Computed values

According to transition-state theory on optB88-vdW//r²SCAN+rVV10, the reaction Ta(NtBu)(NMe2)3 → C10H26N4Ta* + H* (by C-H scission; Ta(NtBu)(NMe2)3 = (tert-butylimido)tris(dimethylamido)tantalum) at a full inhibitor layer of butanethiol (bound by BuSH → C4H9S* + ½ H2; 5.7 per nm²), less one molecule per cell, on bare Ru(0001) (1.57 nm² cell, gas at 10 Pa) (remark: not checked against measurements; an unconfirmed saddle; with estimated vibrations) has an Arrhenius activation energy of the surface reaction starting from the adsorbed state at 250 °C of 2.24 eV, a log10 of the first-order rate constant for reaction of the adsorbed species, in s⁻¹, at 250 °C of -12.8, a log10 of the backward rate constant (s⁻¹) at 250 °C of 8.6 and a log10 of the reactive sticking probability at 250 °C of -23.7.
According to transition-state theory on r²SCAN+rVV10, HfCl4 adsorbed on a full inhibitor layer of butanethiol (bound by BuSH + OH* → C4H9S* + H2O; 3.8 per nm²) on hydroxylated m-HfO2(-111) (2.3 terminal OH/nm², 2.3 bridging OH/nm²) (supercell area 1.31 nm², p_gas = 10 Pa) (remark: not checked against measurements; it binds more strongly between the inhibitors; rates may be too high at low temperature; with estimated vibrations) has a log10 of the equilibrium fractional coverage by the intact molecule at 250 °C, ignoring reactions of -4.9.
At the transition-state theory on r²SCAN+rVV10 level, the reaction HfCl4 → HfCl3* + Cl* at a full inhibitor layer of aniline (bound by aniline + OH* → C6H6N* + H2O; 3.3 per nm²) on OH-terminated hexagonal La2O3(0001) at a coverage of 10.0 OH nm⁻² (supercell area 1.20 nm², p_gas = 10 Pa) (remark: not checked against measurements; from a constrained structure, not a true saddle; other bonds change too; the slab has a lower form; the surface has many forms, and lower ones may exist; the top may be a constrained point on the way into the layer; with estimated vibrations) shows a log₁₀ of the Arrhenius prefactor for the surface reaction starting from the adsorbed state, in s⁻¹, at 250 °C of 13.1 and a log10 of the first-order rate constant for reaction of the adsorbed species, in s⁻¹, at 250 °C of 5.2.
According to rev-vdW-DF2//r²SCAN+rVV10, the reaction [C4H9S]* + Al(iBu)3 → iBu* + [C4H9S]Al(iBu)2 (Al(iBu)3 = triisobutylaluminium) at a full inhibitor layer of butanethiol (bound by BuSH → C4H9S* + ½ H2; 6.1 per nm²) on clean tungsten (110) surface (1.48 nm² surface unit cell) (remark: not checked against measurements; an inhibitor lifts off the surface, over an unknown barrier; from a constrained structure, not a true saddle) has an ETS relative to the separated reactants of 5.52 eV and a ΔE‡ (from the adsorbed state) of 6.01 eV.
According to optB88-vdW//r²SCAN+rVV10, the reaction HfCl4 → HfCl3* + Cl* at a full inhibitor layer of butylphosphonic acid (bound by BuPO3H2 → PC4H10O3* + H*; 2.8 per nm²), less one molecule per cell, on native cobalt oxide, modelled as wurtzite CoO(0001) with 5.7 bridging OH/nm² (1.40 nm² surface unit cell) (remark: not checked against measurements; in the adsorbed product the ligand only bridges to the surface; this method nearly closes the oxide's gap) has a ΔE_rxn (separated reactants → adsorbed products) of -2.84 eV.
At the transition-state theory on optB88-vdW//r²SCAN+rVV10 level, the reaction Al(iBu)3 → C12H26Al* + H* (by C-H scission; Al(iBu)3 = triisobutylaluminium) at a full inhibitor layer of aniline (bound by aniline → C6H6N* + ½ H2; 5.4 per nm²), less one molecule per cell, on clean copper (111) surface (supercell area 1.48 nm², p_gas = 10 Pa) (remark: not checked against measurements; with estimated vibrations) shows an Arrhenius activation energy of the surface reaction starting from the adsorbed state at 250 °C of 1.65 eV, a log10 of the first-order rate constant for reaction of the adsorbed species, in s⁻¹, at 250 °C of -2.6, a log10 of the backward rate constant (s⁻¹) at 250 °C of 7.8 and a log10 of the reactive sticking probability at 250 °C of -13.9.
At the r²SCAN+rVV10 level, the reaction AlCl3 → AlCl* + Cl* + Cl* at a full inhibitor layer of (dimethylamino)trimethylsilane (bound by SiMe3(NMe2) → SiC5H14N* + ½ H2; 2.0 per nm²) on clean molybdenum (110) surface (1.54 nm² surface unit cell) (remark: the inhibitors move aside, over an unknown barrier) shows a QTAIM charge of the reacting Al atom at the transition state of 1.59 e and a QTAIM charge of the reacting Cl atom at the transition state of -0.74 e.
According to transition-state theory on optB88-vdW//r²SCAN+rVV10, Co(CO)3(NO) adsorbed on a full inhibitor layer of aniline (bound by aniline → C6H6N* + ½ H2; 4.5 per nm²), less one molecule per cell, on bare TiN(100) (1.78 nm² cell, gas at 10 Pa) (remark: not checked against measurements; it binds more strongly between the inhibitors; rates may be too high at low temperature; with estimated vibrations) has a log10 of the equilibrium fractional coverage by the intact molecule at 250 °C, ignoring reactions of -7.9.